Simulation summary

VAu3Cu2 (space group P4/mmm, tetragonal)
functional: PET-MAD-S 1.6 (machine-learned potential)
remark: not the ground state; without LO-TO splitting
maximum zone-center phonon frequency (no LO-TO splitting): 240 cm⁻¹